According to r2SCAN meta-GGA, Hf2Ni3CuAl2 (P3m1) (P = 3 GPa) has a volumetric strain of -1.778 %.
According to r2SCAN meta-GGA, Zr3Pd4In2 (P-3m1) (P = 3 GPa) has a volumetric strain of -2.101 %.
According to r2SCAN meta-GGA, Bi2Si3O9 (P63/m) (P = 2 GPa) has a volumetric strain of -2.899 %.
According to r2SCAN meta-GGA, NbIrGa5 (P4/mmm) (P = 15 GPa) has a volumetric strain of -8.507 %.
According to r2SCAN meta-GGA, BaF2 (P63/mmc) (P = 12 GPa) has a volumetric strain of -12.59 %.
According to r2SCAN meta-GGA, SnGe5 (Cm) (at 0.5 GPa) (remark: doubtful: the cell may not be fully relaxed) has a volumetric strain of -0.972 %.
At the DFT (PBEsol) level, Ti3Co2Cu2 (I4/mmm) (P = 6 GPa) shows a volumetric strain of -3.429 %.
At the r2SCAN meta-GGA level, In2Cu2BiSb (P-4m2) (P = 1 GPa) shows a volumetric strain of -1.407 %.
At the r2SCAN meta-GGA level, Pd8Al (I4/mmm) (P = 1.5 GPa) shows a volumetric strain of -0.798 %.
According to HSE06+D3, Ga2TeSe (P-3m1) (at 4 GPa) has a volumetric strain of -11.17 %.
At the DFT (PBEsol) level, FePt3Pd12 (P4/mmm) (at 5 GPa) shows a volumetric strain of -2.134 %.
At the HSE06 hybrid DFT level, In2AlPAs2 (P3m1) (P = 6 GPa) shows a volumetric strain of -7.324 %.
At the DFT (PBEsol) level, AlCrRh4Ga2 (P4/mmm) (P = 6 GPa) shows a volumetric strain of -2.580 %.
At the r2SCAN meta-GGA level, Mg3Pb4S7 (R-3m) (P = 1.5 GPa) shows a volumetric strain of -2.190 %.
At the r2SCAN meta-GGA level, beta-Nb2C (P = 3 GPa) shows a volumetric strain of -1.162 %.
According to DFT (PBEsol), Mn2Fe2Ni3 (R3m) (P = 5 GPa) has a volumetric strain of -2.378 %.
According to HSE06 hybrid DFT, PtSeO4 (Cmcm) (P = 7.5 GPa) has a volumetric strain of -6.681 %.
At the HSE06 hybrid DFT level, Cd4HgSe2Te3 (R3m) (at 1 GPa) shows a volumetric strain of -2.153 %.
According to r²SCAN+rVV10, Ge3S2Te4 (P3m1) (at 2 GPa) has a volumetric strain of -5.883 %.
According to r2SCAN meta-GGA, Pd2CuSn (P4/mmm) (P = 4 GPa) has a volumetric strain of -2.367 %.
According to r2SCAN meta-GGA, In5GaP2As4 (P4mm) (P = 1.5 GPa) has a volumetric strain of -1.867 %.
At the r2SCAN meta-GGA level, RuB (P-6m2) (at 1.5 GPa) shows a volumetric strain of -0.459 %.
At the r²SCAN+D3(BJ) level, Hf2ZrNbS8 (P3m1) (at 6 GPa) shows a volumetric strain of -10.50 %.
At the r2SCAN meta-GGA level, NaH6PO6 (P212121) (P = 2.5 GPa) shows a volumetric strain of -8.206 %.